DFT (r2SCAN) gives O substituting for N in ReNCl4 in I4 (1 in 4) a net spin magnetization integrated over the cell of 0.998 μB and a maximum local spin moment of 0.725 μB.
DFT-PBE predicts that a substitutional Zr impurity at the Nb site (Zr_Nb) in ordered Ta0.5Nb0.5W in P2/m (25% Zr-doped) has a cell length a of 2.814 Å, a lattice parameter b of 4.587 Å, a lattice parameter c of 5.397 Å, a mean dopant-site bond length (CN = 8) of 2.843 Å and a relative change in volume per atom of 1.141 %.
DFT-PBEsol gives a Co3Si2(11-20) slab in P-6m2 (d_slab = 7.5 Å) a surface energy σ of 2.13 J/m^2.
DFT-PBEsol gives a substitutional Nb impurity at the Ti site (Nb_Ti) in TiNiSi2 in Pmmm (1-in-8 replacement) a substitution energy of 0.61 eV.